Calculated properties

We ran PBEsol on Mg at the Ir Σ3 (112)[1-10] symmetric tilt GB (fcc) (one solute per 0.72 nm² of boundary area) (remark: the same calculation in r2SCAN missed its lab check) and found that its solute segregation energy to the lowest-energy site from a substitutional site in bulk Ir (negative if bound) is -0.09 eV.